Task: estimate the r2SCAN result for Nb4Ba4O11 in P4/mmm, tetragonal.
Answer: Bader volume averaged over Ba sites 22.0 Å³, Bader volume averaged over Nb sites 12.3 Å³ and Bader volume averaged over O sites 12.6 Å³

Q: What does r2SCAN give for La2Pd4Sb3As in P-4m2?
A: The Bader volume averaged over La sites is 23.1 Å³, the Bader volume averaged over Pd sites is 20.6 Å³, the Bader volume averaged over Sb sites is 24.1 Å³ and the Bader volume averaged over As sites is 21.0 Å³.

Task: estimate the r2SCAN result for YbAl2Si2 in P-3m1.
Answer: Bader volume averaged over Yb sites 16.5 Å³, Bader volume averaged over Al sites 8.2 Å³ and Bader volume averaged over Si sites 33.8 Å³

Q: What does r2SCAN give for IrAu8 in I4/mmm?
A: The Bader volume averaged over Ir sites is 17.1 Å³ and the Bader volume averaged over Au sites is 17.1 Å³.

Task: estimate the r2SCAN+rVV10 result for Bi12Ru4Sr in Im-3, cubic.
Answer: Bader volume averaged over Sr sites 20.8 Å³, Bader volume averaged over Ru sites 20.5 Å³ and Bader volume averaged over Bi sites 29.4 Å³

Task: estimate the r2SCAN+rVV10 result for Cd2Ca2Sb3 in C2/m, monoclinic.
Answer: Bader volume averaged over Ca sites 15.3 Å³, Bader volume averaged over Cd sites 23.6 Å³ and Bader volume averaged over Sb sites 40.5 Å³

Q: What does r2SCAN+rVV10 give for CuTlNaI3 in P21/m, monoclinic?
A: The Bader volume averaged over Na sites is 9.9 Å³, the Bader volume averaged over Tl sites is 31.7 Å³, the Bader volume averaged over Cu sites is 15.1 Å³ and the Bader volume averaged over I sites is 46.8 Å³.

Q: What does r2SCAN+U give for MgCo4P8O28 in P1, triclinic?
A: The Bader volume averaged over Mg sites is 5.4 Å³, the Bader volume averaged over Co sites is 7.3 Å³, the Bader volume averaged over P sites is 2.8 Å³ and the Bader volume averaged over O sites is 14.4 Å³.

Task: estimate the r2SCAN result for Zn10LaSr in Pmmm, orthorhombic.
Answer: Bader volume averaged over Sr sites 18.8 Å³, Bader volume averaged over La sites 22.8 Å³ and Bader volume averaged over Zn sites 17.5 Å³

Task: estimate the r2SCAN result for Pt2MnMg in I4/mmm, tetragonal.
Answer: Bader volume averaged over Mg sites 5.0 Å³, Bader volume averaged over Mn sites 10.9 Å³ and Bader volume averaged over Pt sites 22.3 Å³

Task: estimate the r2SCAN+rVV10 result for Bi2PdBa in Cmcm, orthorhombic.
Answer: Bader volume averaged over Ba sites 29.2 Å³, Bader volume averaged over Pd sites 23.5 Å³ and Bader volume averaged over Bi sites 34.7 Å³

Task: estimate the r2SCAN+rVV10 result for SrAg2SnSe2S2 in C2.
Answer: Bader volume averaged over Ag sites 21.3 Å³, Bader volume averaged over Sr sites 20.2 Å³, Bader volume averaged over Sn sites 18.1 Å³, Bader volume averaged over Se sites 30.9 Å³ and Bader volume averaged over S sites 28.4 Å³

Task: estimate the r2SCAN result for Rh7Y4Si6 in Im-3m, cubic.
Answer: Bader volume averaged over Y sites 13.6 Å³, Bader volume averaged over Rh sites 18.9 Å³ and Bader volume averaged over Si sites 15.9 Å³

Task: estimate the r2SCAN result for ZrMnAu6 in C2/m.
Answer: Bader volume averaged over Zr sites 12.8 Å³, Bader volume averaged over Mn sites 11.5 Å³ and Bader volume averaged over Au sites 19.5 Å³

Q: What does r2SCAN give for Sn3GaTi5 in P63/mcm, hexagonal?
A: The Bader volume averaged over Ti sites is 12.3 Å³, the Bader volume averaged over Ga sites is 19.3 Å³ and the Bader volume averaged over Sn sites is 27.3 Å³.

Q: What does r2SCAN+rVV10 give for TiP2S8Cl2 in P21/c?
A: The Bader volume averaged over Ti sites is 8.8 Å³, the Bader volume averaged over P sites is 10.0 Å³, the Bader volume averaged over S sites is 27.9 Å³ and the Bader volume averaged over Cl sites is 32.7 Å³.